Calculated properties

[r2SCAN+rVV10] clean RuAl(110), surface Ru atom (bonded to 6 Al and 4 Ru, and to Cl of the adsorbate; 0.1 Å above the adsorbate-free surface's top heavy atom; one of 2 alike) beside intact adsorbed SiMe2Cl2, surface concentration Γ = 1.00 nm⁻² (remark: at best metastable, as a reacted form is lower): minimum Ru–Al bond length = 2.58 Å, longest Ru–Al bond = 2.62 Å, minimum Ru–Ru bond length = 2.97 Å, upper end of the Ru–Ru bond-length range = 3.04 Å, interatomic distance of the Ru-Cl bond (substrate to adsorbate) = 2.61 Å